First-principles data

Compound & Symmetry & Theory & Electronic DOS in a window of about ±0.4 eV centered on the Fermi energy [states/eV per atom] \\
\hline
Sr2IrPtN2 & Pmmm & LDA & 0.296 \\
Ag₄LuLa₃O₄ & I4mm & AM05 & 0.240 \\